First-principles data

Crystal, Space group, Theory, Remark, Formation energy from the elements [eV atom⁻¹]
BaRh2Sb2, No. 139, HSE06, -, -0.85
CaGeTe2, No. 123, r2SCAN+SOC, doubtful: it includes the strain energy of another functional's geometry, -0.89
LaIrGe, I41md, revTPSS, doubtful: it includes the strain energy of another functional's geometry, -0.81
Ag2CrInO4, No. 12, r2SCAN, not the ground state, -1.41
BaBeSi, Pnma, LDA, -, -0.22
ordered Mg0.25Zn0.5Cd0.25S0.5Se0.5, No. 6, PET-MAD-S 1.6+D3(BJ) (machine-learned potential), -, -1.05
In5GaP4Sb2, No. 156, r2SCAN+rVV10, -, -0.24
Mg4HgZnO6, No. 12, SevenNet-0+D3(BJ) (machine-learned potential), -, -2.13